| compound | space group | system | functional | remark | result |
|---|---|---|---|---|---|
| MoSi2 | I4/mmm | Mn in solid solution, rich limits set by the pure elements or spontaneous vacancies, ignoring other compounds | optB86b-vdW on r²SCAN geometries | the same calculation in r2SCAN missed its lab check; may not be converged with the cell's size; this route is in doubt | equilibrium activation energy Q for diffusion via Mo vacancies in the Mo-rich limit, measured from its lowest-energy site 9.39 eV; equilibrium activation energy Q for diffusion via Mo vacancies in the Si-rich limit, measured from its lowest-energy site 8.01 eV |
| MoC | P-6m2 | dissolved Pt, rich limits set by the pure elements or spontaneous vacancies, ignoring other compounds | optB86b-vdW on r²SCAN geometries | the same calculation in r2SCAN missed its lab check | equilibrium activation energy Q for diffusion via Mo vacancies in the Mo-rich limit, measured from its lowest-energy site 8.78 eV; equilibrium activation energy Q for diffusion via Mo vacancies in the C-rich limit, measured from its lowest-energy site 8.33 eV |